Task: estimate the GGA-PBEsol result for In7NP6 (I-4m2).
Answer: cell volume per atom 23.7 Å³ per atom